Computed values

With HSE06 hybrid DFT, we obtain for Pd substituting for Ga (Pd_Ga) in monoclinic Ga₂O₃ (ground-state configuration in each charge state) (remark: the supercell may bias an open shell's anisotropy; not checked against measurements) a slope of the formation energy with tensile biaxial strain in the (001) plane (charge 0) of -73 meV/% and a slope of the formation energy with tensile strain under uniaxial stress along [100] (charge 0) of 7 meV/%. With DD-r2SCAN, we obtain for Pt substituting for Si (Pt_Si) in low quartz (SiO₂) (ground-state configuration in each charge state) (remark: the spin is unsure; the supercell may bias an open shell's anisotropy; not checked against measurements) a slope of the formation energy with tensile biaxial strain in the (001) plane (charge +1, Fermi level at the valence band top) of 75 meV/%, a slope of the formation energy with tensile strain under uniaxial stress along [100] (charge +1, Fermi level at the valence band top, minimum over orientations) of -6 meV/% and a slope of the formation energy with tensile strain under uniaxial stress along [100] (charge +1, Fermi level at the valence band top, maximum over orientations) of 53 meV/%. With DD-r2SCAN, we obtain for Cr substituting for Al (Cr_Al) in sapphire (Al₂O₃) (ground-state configuration in each charge state) (remark: the supercell may bias an open shell's anisotropy; not checked against measurements) a slope of the formation energy with tensile biaxial strain in the (001) plane (charge -1, Fermi level at the valence band top) of -317 meV/%, a slope of the formation energy with tensile strain under uniaxial stress along [100] (charge -1, Fermi level at the valence band top, minimum over orientations) of -136 meV/% and a slope of the formation energy with tensile strain under uniaxial stress along [100] (charge -1, Fermi level at the valence band top, maximum over orientations) of -90 meV/%. With r2SCAN meta-GGA, we obtain for an O vacancy neighboring Ga substituting for Hf (V_O–Ga_Hf) in HfZrO₄ (space group No. 7) (atomically ordered alloy, global-minimum geometry for each charge state q) (remark: the supercell may bias an open shell's anisotropy; not checked against measurements) a slope of the formation energy with tensile biaxial strain in the (001) plane (charge +2, Fermi level at the valence band top) of 94 meV/% and a slope of the formation energy with tensile strain under uniaxial stress along [100] (charge +2, Fermi level at the valence band top) of 5 meV/%. Calculations on a vacancy of Mg next to a vacancy of Mg in MgO (space group Fm-3m) (in its lowest form at each charge) with HSE06 hybrid DFT (remark: the pair may not be bound; the supercell may bias an open shell's anisotropy; not checked against measurements) yield a slope of the formation energy with tensile biaxial strain in the (001) plane (charge -3, Fermi level at the valence band top, minimum over orientations) of -160 meV/%, a slope of the formation energy with tensile biaxial strain in the (001) plane (charge -3, Fermi level at the valence band top, maximum over orientations) of -147 meV/%, a slope of the formation energy with tensile strain under uniaxial stress along [110] (charge -3, Fermi level at the valence band top, minimum over orientations) of -92 meV/% and a slope of the formation energy with tensile strain under uniaxial stress along [110] (charge -3, Fermi level at the valence band top, maximum over orientations) of -49 meV/%. Calculations on a F interstitial defect neighboring W substituting for In (Fᵢ–W_In) in InGaZnO₄ (space group No. 10) (ordered-cation model, ground-state structure for each q) with HSE06 hybrid DFT (remark: the supercell may bias an open shell's anisotropy; not checked against measurements) yield a slope of the formation energy with tensile biaxial strain in the (001) plane (charge +1, Fermi level at the valence band top) of 25 meV/% and a slope of the formation energy with tensile strain under uniaxial stress along [100] (charge +1, Fermi level at the valence band top) of -9 meV/%. With r2SCAN meta-GGA, we obtain for Cd substituting for Si (Cd_Si) in beta-Si₃N₄ (space group No. 176) (ground-state configuration in each charge state) (remark: the spin is unsure; the supercell may bias an open shell's anisotropy; not checked against measurements) a slope of the formation energy with tensile biaxial strain in the (001) plane (charge 0) of -385 meV/%, a slope of the formation energy with tensile strain under uniaxial stress along [100] (charge 0, minimum over orientations) of -180 meV/% and a slope of the formation energy with tensile strain under uniaxial stress along [100] (charge 0, maximum over orientations) of -38 meV/%. Calculations on a N vacancy (V_N) in sinoite (Si₂N₂O) (ground-state configuration in each charge state) with HSE06 hybrid DFT (remark: the same atoms are lower as another defect; the supercell may bias an open shell's anisotropy; not checked against measurements) yield a slope of the formation energy with tensile biaxial strain in the (001) plane (charge 0) of -47 meV/% and a slope of the formation energy with tensile strain under uniaxial stress along [100] (charge 0) of 6 meV/%.